| formula | symmetry | functional | result |
|---|---|---|---|
| MnUI6 | P-31m | r2SCAN+U+rVV10 | 3d-projected electron count per Mn site in the occupied bands 5.2; occupied Mn 3d band centre relative to the VBM -4.26 eV; 6d-projected electron count per U site in the occupied bands 2.4; 5f-projected electron count per U site in the occupied bands 2.9; occupied U 5f band centre relative to the VBM -0.72 eV; 5p-projected electron count per I site in the occupied bands 5.2 |
| Mg7InSn2 | I4/mmm | DFT (r2SCAN) | 5p-projected electron count per Sn site in the occupied bands 4.5; barycentre of the filled part of the Sn 5p band referenced to the Fermi energy -2.86 eV |
| CsAgBaBr4 | P21/m | r2SCAN+rVV10 | m_e* at 2° from c 0.39 m_e; electron mass parallel to the b-axis 0.40 m_e; effective electron mass at 2° to the a* axis 0.46 m_e |
| Rb3Tl3PbCl8 | R-3m | r2SCAN+rVV10 | Pb-site V_zz -0.33 ×10²¹ V/m²; Pb-site field-gradient asymmetry parameter 0.00 |